First-principles data

| Formula | Symmetry | Theory | Remark | ΔH_f [eV/atom] |
|---|---|---|---|---|
| monoclinic Au2Al2GeO6 | C2/m, no. 12 | optB88-vdW | doubtful: it includes the strain energy of another functional's geometry | -2.04 |
| monoclinic TiNi5 | C2/m, no. 12 | PET-OMat-S (machine-learned potential) | - | -0.28 |
| tetragonal Na2TlNbO4 | I-42m, no. 121 | DFT (r2SCAN) | - | -2.20 |
| tetragonal Mn4Co5 | I4/mmm, no. 139 | optB88-vdW | doubtful: it includes the strain energy of another functional's geometry | 0.12 |